Computed values

rhodium aluminide (RhAl) (Pm-3m), rhodium-site silicon (Si_Rh), chemical-potential range limited by precipitation of the pure elements or by vacancies forming spontaneously, without other compounds as competing phases | optB86b-vdW on r2SCAN geometries (remark: not checked against measurements) | defect formation energy of dissolved Si, Rh-rich chemical potentials, bulk Si reference 3.38 eV | defect formation energy of dissolved Si, Al-rich chemical potentials, bulk Si reference 1.64 eV
clean (001)-oriented monoclinic HfO2 surface, O atom (in HO2; bonded to H and O, and to Hf of the surface; donating an H bond to O) of reacted H2O2 (split into HO2 (on Hf) and H (on O)), surface coverage 0.95 nm⁻² | r2SCAN ΔSCF on r2SCAN+rVV10 geometries (remark: not checked against measurements; the surface is metastable, as it has a lower form; other products may be lower) | O 1s CLS, initial-state component, relative to O bonded to H and O in H2O2(g) 1.19 eV
AlN(10-10) passivated with one NH2 group on every outermost Al and one H atom on every outermost N, band of the C-C stretch of CH3 bonded to C (mixed with the N-C stretch of CH2 bonded to C and N; rock of CH3 bonded to C; the lower in wavenumber of 2 such; 3 modes per cell) at the reacting site after the step N-H* + Hf(NEtMe)4 → N-Hf(NEtMe)3* + HNEtMe, simulation cell of 0.9 nm² | rev-vdW-DF2 (remark: not checked against measurements; the product may have lower forms) | infrared band strength per cell for out-of-plane polarisation 0.4 km/mol
surface reaction CH3CH2OH_ads → CH3CHOH_ads + H_ads on Mo(110) with 5.3 × 10¹⁴ cm⁻² of preadsorbed I, A = 1.12 nm² | rev-vdW-DF2 (remark: not checked against measurements; the layer rearranges into a higher form than its reference, and a lower one may exist) | reaction energy with each species adsorbed separately 0.36 eV
product complex of the gas-phase silylation Co(Me-amd)2 + Si2H6 → Co(Me-amd)(SiH3) + SiH3N(C(CH3)(NCH3))(CH3), quartet; Me-amd: N,N'-dimethylacetamidinate | PBE0-D3(BJ)//ωB97X-D3(BJ) (remark: not checked against measurements) | enthalpy relative to the separated reactants at 298 K -28.7 kJ/mol
structurally distorted (100)-oriented cubic TaN with a bare surface, surface N atom (bonded to 2 Ta, and to Si of the adsorbate; 1.2 Å above the adsorbate-free surface's top heavy atom) beside reacted SiCl2 (split into ClSi (on N and Ta) and Cl (on Ta)), surface coverage 0.65 nm⁻² | r2SCAN ΔSCF on r2SCAN+rVV10 geometries (remark: its lab check passed, but had no case like this; the thin slab distorts; the surface is metastable, as it has a lower form; includes a rearrangement of the slab; the slab is probably too thin, so it may be 0.4 eV off; other products may be lower) | BE(N 1s) relative to the Fermi edge with single-line experimental calibration 396.19 eV | N 1s CLS relative to the substrate component -2.23 eV | initial-state term of ΔE_B(N 1s) relative to the substrate line -2.43 eV | final-state contribution to the N 1s core-level shift relative to the substrate peak 0.20 eV
the reactant complex of the gas-phase protolysis AlH(CH3)2 + CH3SH → AlH(CH3S)(CH3) + CH4, singlet | r2SCAN-D4//ωB97X-D3(BJ) (remark: not checked against measurements) | enthalpy relative to the separated reactants at 298 K -65.3 kJ/mol
aqueous cleavage of the Si-As bond of SiH2(OH)-AsH2 (a cluster model of arsenic-doped silicon) by F⁻ with NH4⁺, with 3 extra water molecules treated explicitly, 1 mol L⁻¹ preassembled etchant, via an associative pathway | PBE0-D3(BJ)/SMD//B3LYP-D4 (remark: this method missed its lab check) | activation free energy at 25 °C (largest rise from the reactants or any earlier minimum) 40.9 kJ/mol | log10 of the Eyring rate constant per bond (s⁻¹) at 25 °C and 1 M preassociated etchant 5.6
gaseous MoMe(CO), name: carbonyl(methyl)molybdenum | G0W0@ωB97X-D3(BJ)//ωB97X-D3(BJ) (remark: not checked against measurements) | vertical ionization energy from occupied level 13 (counted from the HOMO, degenerate levels as one) 35.6 eV
the reaction Hf(N(CH3)2)2(NH3)(Cp)* → Hf(N(CH3)2)2(NH2)(Cp)* + H* on Hf/N-terminated HfN(100) | RPBE//rev-vdW-DF2 (remark: this method puts whole depositions too far uphill) | reaction energy with each species adsorbed separately -1.78 eV
SiH2I on Si-terminated CoSi2(111) with 1.3 iPr-amd nm⁻² preadsorbed, 1.49 nm² cell, iPr-amd: N,N'-diisopropylacetamidinate | r2SCAN+rVV10//rev-vdW-DF2 (remark: the same calculation in rev-vdW-DF2 missed its lab check on clean surfaces; the clean surface's cell may differ in width) | ΔE_ads relative to the clean surface (positive = weaker adsorption) -0.13 eV
a 4-atom In cluster on bare C54-TiSi2(001), lowest form found, unreacted with the surface | RPBE (remark: the same calculation in r2SCAN+rVV10 missed its lab check; the thin slab distorts; the surface is metastable, as it has a lower form) | cohesive energy per atom of the adsorbed cluster, including its bonding to the surface, vs. free atoms (positive = bound) 2.08 eV
amorphous SiO2 of low density, reaction Si-O + H2 → Si-H + H-O of one molecule with one Si-O bond, at one 1.64 Å bond picked for a low product, with the attacked Si bonded to 4 O, and the leaving O to 2 Si at an angle of 134° to the bond | transition-state theory on r2SCAN+rVV10 (remark: not checked against measurements; the glass is a bond-switching model; may be several orders of magnitude too high; no tunnelling or back reaction) | base-10 logarithm of the unimolecular rate constant in s⁻¹ for reaction of the pre-reactive complex at 25 °C -30.9 | base-10 logarithm of the per-bond reaction rate in s⁻¹ under equilibrium with the gas phase (p = 1 bar, T = 25 °C) -33.3
O vacancy plus Cl close to the interface between monoclinic-phase HfO2(001) and amorphous SiO2, m-HfO2 side of interface 1, defect-interface separation 0.2 Å | HSE06 (remark: one site in one model; shallow levels aren't counted; the defect moves or rebonds away from this site; includes a wider rearrangement of the stack; its depth differs with its charge) | most stable charge state for E_F at the valence band maximum of monoclinic HfO2 1 e | defect charge state favoured when the Fermi level sits at the conduction-band minimum of m-HfO2 -1 e
amorphous indium zinc oxide with an atomic In:Zn ratio of 2:1, O atom (of a hydroxyl; neighbours In at 2.07 Å (which has 5 O), In at 2.15 Å (6 O); H at 0.989 Å; 0.99 Å from the defect) at interstitial H (charge +1; as a hydroxyl; nearest metals Zn at 2.4 Å, In at 2.6 Å, In at 2.7 Å, In at 2.7 Å and Zn at 3.0 Å) | HSE06 ΔSCF on r2SCAN geometries (remark: a learned potential made the glass; includes a lasting rearrangement of the glass; without the cell's charged background, about 0.2 eV higher per unit of positive charge) | O 1s core-level binding energy shift relative to the O average in the defect-free film 1.34 eV
Si(100)-(2×1), with one H on each dimer atom, band of the antisymmetric C-H stretch of CH3 bonded to N (the lower in wavenumber of 2 such; 2 modes per cell) at the reacting site after the step Si-H* + Mo(NtBu)2(NMe2)2 → Si-Mo(NtBu)2(NMe2)* + HNMe2, 1.2 nm² cell | r2SCAN+rVV10 (remark: the product may have lower forms) | average length of the bonds undergoing the stretching vibration 1.099 Å | Cartesian spring constant between the bonded atoms along the internuclear axis 28.1 eV/Å²
single Zn atom adsorbed at a close-packed step of Nb(110) | transition-state theory on r2SCAN+rVV10 with PBEsol's prefactor (remark: this method missed its lab check on barriers; the program warned about an electronic state; the slab's magnetism may be an artefact) | terrace diffusion hop rate per path at 25 °C 5.5e+09 s⁻¹ | terrace diffusion hop rate per path at 100 °C 1.7e+10 s⁻¹ | terrace diffusion hop rate per path at 250 °C 6e+10 s⁻¹
Ga2O3 in the amorphous phase, Ga atom (neighbours O at 1.84, 1.86 and 1.87 Å; H at 1.52 Å; nearest metal Ga at 3.18 Å; 1.52 Å from the defect) at an O vacancy holding two H (charge 0; as two H on metals; the missing O was bonded to 3 Ga; nearest metals Ga at 1.9 Å, Ga at 2.2 Å, Ga at 2.6 Å, Ga at 2.7 Å and Ga at 2.9 Å) | LAK ΔSCF on r2SCAN geometries (remark: not checked against measurements; a learned potential made the glass) | Ga 2p core-level binding energy shift relative to the Ga average in the defect-free film -0.64 eV
Si2N2O (Cmc21), C on N's site next to C on N's site, charge +2 | r2SCAN (remark: such values missed their lab check) | initial-state shift in N 1s core-electron binding energy (ΔCEBE) from its perfect-crystal value, for a single atom 3.4 Å from the defect center 0.91 eV | initial-state shift in N 1s core-electron binding energy (ΔCEBE) from its perfect-crystal value, for a single atom 3.6 Å from the defect center 1.18 eV | initial-state E_B(defective) − E_B(pristine) for N 1s, averaged over 2 atoms 3.7 Å from the defect center 1.23 eV | initial-state shift in N 1s core-electron binding energy (ΔCEBE) from its perfect-crystal value, for a single atom 4.0 Å from the defect center 1.62 eV | initial-state shift in O 1s core-electron binding energy (ΔCEBE) from its perfect-crystal value, for a single atom 4.3 Å from the defect center 1.82 eV | initial-state shift in N 1s core-electron binding energy (ΔCEBE) from its perfect-crystal value, for a single atom 6.1 Å from the defect center 2.48 eV
vapor-phase conversion of TaH(CH3O)4 and SiH4 into TaH2(CH3O)3 and SiH3OCH3 by exchange of ligands | r2SCAN-D4//ωB97X-D3(BJ) (remark: not checked against measurements) | enthalpy change from reactants to products at 298 K 70.8 kJ/mol
amorphous Al2O3 on amorphous InGaZnO4, Fe on Ga's site with added H (charge +1; spin moment 5 μB; 1.6 Å into the amorphous InGaZnO4 from the interface; nearest its centre are Zn at 1.5 Å, O at 1.6 Å and O at 2.0 Å) in a stack | PBEsol on HSE06 geometries (remark: atoms' shifts narrowly missed their lab check; one small model of the interface) | initial-state Ga 2p BE with the defect minus that without it, for one atom 3.9 Å from the defect center 0.33 eV | defect-induced chemical shift of the oxygen 1s binding energy (initial state, one atom, lower-valued of 2 environments at 4.0 Å from the defect centre) 0.07 eV | initial-state O 1s BE shift due to the defect for the atom with the higher of 2 distinct values 4.0 Å from its center 0.30 eV | initial-state O 1s BE with the defect minus that without it, for one atom 4.4 Å from the defect center 0.22 eV | initial-state Ga 2p BE with the defect minus that without it, for one atom 4.9 Å from the defect center 0.29 eV
AlAs (F-43m) with Mg on 1.56% of the Al sites (3.4×10²⁰ cm⁻³), periodic array of neutral dopants, at the undoped r2SCAN lattice, no spin-orbit coupling | r2SCAN (remark: the same calculation in HSE06 missed its lab check) | computed Δ(E_C − E_V) on doping for the host-like band edges -0.031 eV
NiCl2(10-14) with one added NiCl2 unit, reaction Ni(OCH3)* + Cl* → NiCl(OCH3)(g) at the added Ni atom (originally bonded to 4 Cl), cell area 1.44 nm² | r2SCAN+rVV10 (remark: not checked against measurements) | energy cost of releasing the etch product from the surface into the gas phase 1.89 eV
GaAl3P4 (P-43m), N on P's site, an ordered alloy | r2SCAN | QTAIM charge of the N atom with the defect in the 0 charge state -2.24 e